Simulation summary

Crystal  Case  Theory  Remark  q(EF = E_VBM), In₀.₅Ga₀.₅As [e]  Stable charge state at the CBM of In₀.₅Ga₀.₅As [e]
an As dangling bond (backed by two Ga and one In) with added H near the interface of Al2O3 on In0.5Ga0.5As(110)  0.6 Å into the In0.5Ga0.5As from interface 1, the upper (110) face of In0.5Ga0.5As against Al2O3  HISS  one site in one model; shallow levels aren't counted; a lower structure may be missing; includes a wider rearrangement of the stack  2  0.00